DFT results

1. Ga (Cmce), (010) surface, 11.6 Å film: PBE+rVV10L (remark: doubtful) density of states N(E) averaged over approximately EF ± 0.2 eV 0.567 states/eV per atom
2. NiCo4Fe5 (P4/mmm), (110) slab, 4.0 Å film: DFT (PBEsol) mean nearest-neighbour distance 2.336 Å, z_max − z_min of the slab's atomic positions 2.090 Å, minimum interatomic distance 2.332 Å
3. MoWSe3Te (P3m1), neutral antisite selenium on the tellurium sublattice (SeTe) (next to 3 W), 36-atom cell: DFT (PBE) calculated width of the largest electronic gap close to EF 0.344 eV, calculated energy gap between occupied and unoccupied states 0.344 eV
4. wurtzite BeTe (P63mc), neutral Be vacancy, 48-atom cell, Be-rich: MACE-MPA-0 (machine-learned potential) E_f 1.91 eV
5. CaZnCd2O4 (P-42m): vdW-DF2 CBM effective mass 0.22 m_0
6. PbSbS2Br (C2/m), (100) slab, 13.7 Å film: r2SCAN meta-GGA surface energy γ 0.14 J/m^2
7. NiAgAl2 (C2/m), (010) surface, 5.7 Å film: DFT (PBE) calculated band gap 0.00 eV
8. Sb2SeTe2 (Pm): PBE+D3(BJ) ΔHf -0.17 eV atom⁻¹
9. K3CsCl4 (R-3m), (11-20) slab, 11.6 Å film: WC (remark: doubtful: it includes the strain energy of another functional's geometry) surface energy γ 0.26 J/m^2
10. SnGe (P3m1), As substituting for Ge (site 2 of 3), 1 in 12: DFT (PBEsol) length of lattice vector a 4.349 Å, unit-cell parameter c 10.63 Å, avg. dopant–NN distance (4 neighbors) 2.648 Å, per-atom volume change ΔV/V0 0.715 %
11. CdMgSe2 (P3m1): AM05 (remark: doubtful: it includes the strain energy of another functional's geometry) ΔHf -0.91 eV atom⁻¹
12. NbTa2Ge6 (C222), (001) slab, 6.7 Å film: DFT (PBEsol) surface energy γ 2.11 J/m^2